{"formula": "ZrRu3C", "sg": "Pm-3m", "case": "Mo substituting for Zr, 1 in 8", "xc": "HSE06", "substitution energy E_sub [eV]": 3.7}
{"formula": "CuPd2Y3", "sg": "P-3m1, No. 164", "case": "Fe dopant on a Pd site (site 3 of 3), 1 in 12", "xc": "r2SCAN", "substitution energy E_sub [eV]": 2.4}